{"compound": "MoO2F2* + BH2* → MoO2F* + BH2F* on Mo(110)", "method": "optB88-vdW//rev-vdW-DF2", "remark": "the same calculation in rev-vdW-DF2 missed its lab check; the saddle is only one stage's, and another may be higher; DFT didn't follow the whole path", "reaction barrier referenced to the separately adsorbed reactants [eV]": 0.75}
{"compound": "the reaction Ni(EtCp)* + O* → Ni(cyclo[C(CHCH3)CHCHCHCH])* + OH* on Ni(111)", "method": "r2SCAN+rVV10//rev-vdW-DF2", "remark": "the same calculation in rev-vdW-DF2 missed its lab check; the barrier may be too low, as DFT didn't follow the whole path", "reaction barrier referenced to the separately adsorbed reactants [eV]": 0.79}
{"compound": "reaction Ru(EtCp)(dmpd)* + O* → Ru(dmpd)* + cyclo[C(CH2CH3)(O)CHCHCHCH]* on Ru(0001) precovered with 5.0 O per nm²", "system": "1.59 nm² cell, dmpd: 2,4-dimethylpentadienyl", "method": "optB88-vdW//rev-vdW-DF2", "remark": "the same calculation in rev-vdW-DF2 missed its lab check on clean surfaces' barriers; a lower path, on which other bonds change too, may exist; DFT didn't follow the whole path", "reaction barrier referenced to the separately adsorbed reactants [eV]": 1.89}
{"compound": "reaction Ni(tmeda)Cl* + AlH(CH3)2Cl* → Ni(tmeda)(CH3)Cl* + AlH(CH3)Cl* on Al/Ni-terminated NiAl(110)", "system": "tmeda: tetramethylethylenediamine", "method": "r2SCAN+rVV10//rev-vdW-DF2", "remark": "the same calculation in rev-vdW-DF2 missed its lab check; only an estimate, as no saddle converged; further bonds break past the saddle", "reaction barrier referenced to the separately adsorbed reactants [eV]": 1.19}